Task: estimate the LDA result for orthorhombic NiGe (Pnma) (-1% uniaxial strain along [001]).
Answer: density of states within about 0.2 eV of the Fermi level 0.281 states/eV per atom, energy relative to the unstrained cell 0.532 meV/atom and uniaxial stress, positive in tension -1.337 GPa

Q: What does Stillinger-Weber (force field) give for ordered CdS₀.₂₅Se₀.₅Te₀.₂₅ (R3m, no. 160)?
A: The volume is 28 Å³/atom.